DD-r2SCAN gives fluorine incorporated on the oxygen sublattice next to tin incorporated on the silicon sublattice (F(O)–Sn(Si)) in α-quartz SiO2 (overall spin moment 1 μB when the defect charge is 0, 0 μB when it is -1, metastable arrangement when it is -1) (remark: it has rearranged away from the named sites) a configuration-coordinate difference ΔQ between the q = 0 and q = -1 equilibrium geometries of 4.97 amu^½ Å and a ΔR_max between charge states 0 and -1 of 0.40 Å.